{"compound": "Pb3Zr2S3", "space_group": "P-6m2", "system": "no spin", "method": "r²SCAN", "bulk modulus B [GPa]": 62}